[PBEsol ΔSCF on r2SCAN+rVV10 geometries] bare TiN(100) surface, surface Ti atom (bonded to 5 N, and to N of the adsorbate; 0.1 Å above the adsorbate-free surface's top heavy atom; one of 4 alike) beside the adsorbed product of the step Hf(NMe2)3* → Hf(NMe2)2* + NMe2* (earlier: Hf(NMe2)4 dissociates at its bond to NMe2), at a coverage of 0.86/nm² (remark: its lab check passed, but had no case like this; the program warned about the relaxation's electronic state; the product may have lower forms): Ti 2p3/2 BE shift from the substrate signal = 0.09 eV